DFT results

rev-vdW-DF2 run on NbF5 adsorbed on the Si-terminated NbSi2(10-12) surface pre-covered by 7.8 Cl nm⁻², 1.53 nm² cell (remark: the surface itself rearranges; the layer rearranges into a lower form than its reference; the layer has a lower arrangement that the search missed) finished: max. Nb-F bond length (adsorbate) = 1.90 Å